Formula & Symmetry & Case & Functional & Remark & Substitution energy [eV] \\
\hline
trirutile-type MgTa$_{2}$O$_{6}$ & - & copper substituting for magnesium (CuMg), 1/4 substitution & r2SCAN & - & 5.3 \\
MgMn$_{2}$O$_{8}$ & - & rhenium substituting for manganese (ReMn) in a sheet, 1/6 substitution & PBEsol & - & -2.2 \\
L12 Fe$_{3}$Ge & - & manganese substituting for iron (MnFe), 1/24 substitution & PET-OMat-S (machine-learned potential) & - & -0.1 \\
Ti5Pt3Ni2Ge5 & C2 & In substituting for Ge (site 1 of 3), 1 in 10 & r2SCAN+SOC & doubtful: it includes the strain energy of another functional's geometry & 1.4 \\
Zn2SiF8 & C2/m & O substituting for F (2-fold site), 1 in 24 & PBEsol & - & 3.5 \\
tetragonal HfNi$_{2}$Si$_{2}$ & #139 & molybdenum substituting for nickel (MoNi), 1/10 substitution & r2SCAN & - & 2.0 \\
orthorhombic TaNb$_{2}$WS$_{8}$ & #25 & arsenic substituting for sulfur (AsS) (next to 1 Nb and 2 Ta), 1/16 substitution & r2SCAN+SOC & doubtful: it includes the strain energy of another functional's geometry & 2.3 \\
orthorhombic KLiCu$_{2}$Br$_{4}$ & #23 & sodium substituting for lithium (NaLi), 1/4 substitution & MACE-MPA-0 (machine-learned potential) & - & 0.1 \\
monoclinic Au$_{4}$InSn$_{5}$ & #12 & silver substituting for gold (AgAu) (next to 2 In and 4 Sn), 1/20 substitution & HSE06 & - & 0.5 \\
1T-HfTe$_{2}$ & - & iron substituting for hafnium (FeHf), 1/9 substitution & rVV10 & - & 3.0 \\
monoclinic Ba$_{2}$BiTaO$_{6}$ & - & lithium substituting for bismuth (LiBi), 1/4 substitution & optPBE-vdW & doubtful: it includes the strain energy of another functional's geometry & 0.2 \\
tetragonal Ga$_{4}$NP$_{2}$As & #115 & tin substituting for phosphorus (SnP), 1/8 substitution & vdW-DF-cx & doubtful: it includes the strain energy of another functional's geometry & 2.0 \\
tetragonal Ni$_{5}$GeSi & #123 & indium substituting for germanium (InGe), 1/4 substitution & PET-OMAD-S (machine-learned potential) & - & 1.0 \\
rhombohedral Co$_{3}$NiAs$_{3}$S$_{5}$ & #146 & zinc substituting for cobalt (ZnCo), 1/6 substitution & HSE06 & - & 0.2 \\
tetragonal In$_{5}$AlP$_{4}$As$_{2}$ & #115 & tin substituting for indium (SnIn) (next to 4 As), 1/20 substitution & WC & doubtful: it includes the strain energy of another functional's geometry & 0.9 \\
orthorhombic TiB & #62 & bromine substituting for boron (BrB), 1/16 substitution & r2SCAN+SOC & doubtful: it includes the strain energy of another functional's geometry & 3.7 \\
Y3Ag2Al7 & C2/m & Ni substituting for Al (6-fold site), 1 in 21 & r2SCAN & - & 0.0 \\
B20 PdAl & - & lithium substituting for palladium (LiPd), 1/16 substitution & PBEsol & doubtful & 1.3 \\
tetragonal Ti$_{2}$Rh & #139 & lutetium substituting for titanium (LuTi), 1/18 substitution & HSE06 & - & 1.4 \\
orthorhombic Sr$_{2}$Ag$_{3}$ZnAl$_{4}$ & #21 & cadmium substituting for silver (CdAg) (4-fold site), 1/9 substitution & LDA & doubtful: it includes the strain energy of another functional's geometry & 0.1 \\
C15 TaV$_{2}$ & - & zirconium substituting for tantalum (Zr$_\text{Ta}$), 1/8 substitution & r2SCAN & - & 0.8 \\
cubic Rb$_{2}$PoBr$_{6}$ & #225 & indium substituting for polonium (InPo), 1/4 substitution & r2SCAN & - & -0.3 \\
rhombohedral Sc$_{4}$PtPd$_{2}$Zn & #166 & lutetium substituting for scandium (LuSc) (14-fold site), 1/16 substitution & GAM & doubtful: it includes the strain energy of another functional's geometry & 0.1 \\
BiRuF6 & R-3 & Ti substituting for Ru, 1 in 4 & r2SCAN & - & -7.3 \\
Ag3Al5 & P-4m2 & Zn substituting for Ag (next to 4 Ag and 8 Al), 1 in 12 & PET-OMat-S (machine-learned potential) & - & 0.2 \\
trigonal Zr$_{3}$SSe$_{5}$ & #156 & niobium substituting for zirconium (NbZr) (site 1 of 3), 1/12 substitution & r2SCAN+rVV10 & - & 2.4 \\
CuPt-type PdAg & - & copper substituting for palladium (CuPd), 1/16 substitution & rev-vdW-DF2 & doubtful: it includes the strain energy of another functional's geometry & 0.2 \\
Hf2TiSiO8 & I-4m2 & In substituting for Si, 1 in 4 & r2SCAN & - & 7.9 \\
rhombohedral Hf$_{2}$AsP & #160 & scandium substituting for hafnium (ScHf) (site 2 of 2), 1/26 substitution & optB86b-vdW & doubtful: it includes the strain energy of another functional's geometry & -0.4 \\
L10 AuCu & P4/mmm & Lu substituting for Au, 1 in 16 & PBEsol & - & -1.0 \\
trigonal Pb$_{2}$CdSeTe$_{2}$ & #164 & antimony substituting for tellurium (SbTe), 1/8 substitution & optB88-vdW & doubtful: it includes the strain energy of another functional's geometry & 1.4 \\
Ni6SiSb & P4/mmm & Bi substituting for Si, 1 in 4 & SevenNet-l3i5 (machine-learned potential) & - & 2.6 \\